Calculated properties

1. hexagonal ordered Nb2Sn0.5Si0.5C in P-6m2, No. 187: r2SCAN unscreened plasma energy of the conduction electrons 4.31 eV, minimum principal-axis bare plasma energy ħω_p,min 2.84 eV, energy of the lowest plasmon mode 20.37 eV, solar absorptance αs (opaque) 42 %, T_vis of a 10 nm film 23 %, energy width ΔE of the hyperbolic window 0.00 eV